Calculated properties

Crystal & Case & Method & Remark & Result \\
\hline
clean Cu(111) & ordered monolayer of the alkyne C8H6 (R-C≡CH → RCC* + ½ H2, R = phenyl), coverage 4.55 molecules nm⁻², 2 per surface cell & optB88-vdW on rev-vdW-DF2 geometries & not checked against measurements & reaction energy per molecule (from the uncoated surface and the gas, negative if favourable) -1.15 eV \\
unfunctionalized TiN(100) & ordered monolayer of the phosphonic acid C10H6F17O3P (R-PO(OH)2 → RPO3H* + ½ H2, R = 1H,1H,2H,2H-perfluorodecyl), coverage 2.8 molecules nm⁻², 1 per surface cell & BEEF-vdW on rev-vdW-DF2 geometries & not checked against measurements & reaction energy per molecule (from the uncoated surface and the gas, negative if favourable) -3.40 eV; work function of the uncoated surface 3.15 eV \\
clean W(110) & ordered monolayer of the thiol C12H26S (R-SH → RS* + ½ H2, R = dodecyl), coverage 4.72 molecules nm⁻², 1 per surface cell & r2SCAN+rVV10 on rev-vdW-DF2 geometries & not checked against measurements & reaction energy per molecule (from the uncoated surface and the gas, negative if favourable) -3.54 eV; work function of the uncoated surface 5.02 eV \\
surface-hydroxylated alpha-Al$_{2}$O$_{3}$(0001) with bridged OH groups at an areal density of 15.3 nm⁻² & ordered monolayer of the aminosilane C8H21NSi (O-H* + R-SiMe2(NMe2) → O-SiMe2R* + HNMe2, R = butyl), coverage 2.04 molecules nm⁻², 2 per surface cell & BEEF-vdW on rev-vdW-DF2 geometries & not checked against measurements & reaction energy per molecule (from the uncoated surface and the gas, negative if favourable) -0.34 eV \\
clean Co(0001) & ordered monolayer of the alcohol C8H18O (R-OH → RO* + ½ H2, R = octyl), coverage 5.44 molecules nm⁻², 2 per surface cell & optB88-vdW on rev-vdW-DF2 geometries & not checked against measurements & reaction energy per molecule (from the uncoated surface and the gas, negative if favourable) -1.54 eV \\
clean Ru(0001) & ordered monolayer of the sulfonic acid C12H26O3S (R-SO3H → RSO3* + ½ H2, R = dodecyl), coverage 3.97 molecules nm⁻², 1 per surface cell & BEEF-vdW on rev-vdW-DF2 geometries & not checked against measurements & reaction energy per molecule (from the uncoated surface and the gas, negative if favourable) -2.12 eV; work function of the uncoated surface 5.23 eV \\
bare Mo(110) & ordered monolayer of the carboxylic acid C13H26O2 (R-COOH → RCOO* + ½ H2, R = dodecyl), 4.09 molecules per nm², 2 per cell & optB88-vdW on rev-vdW-DF2 geometries & not checked against measurements; a carboxylate has bent over, and binds through its carbon too & reaction energy per molecule (from the uncoated surface and the gas, negative if favourable) -3.68 eV \\
unfunctionalized Cu$_{2}$O(111) & ordered monolayer of the thiol C6H6S (R-SH → RS* + H*, R = phenyl, H* on a surface anion), coverage 4.84 molecules nm⁻², 3 per surface cell & r2SCAN+rVV10 on rev-vdW-DF2 geometries & not checked against measurements; a non-stoichiometric surface may be more stable; the molecules pull a cation off the surface, and may etch it & reaction energy per molecule (from the uncoated surface and the gas, negative if favourable) -2.07 eV \\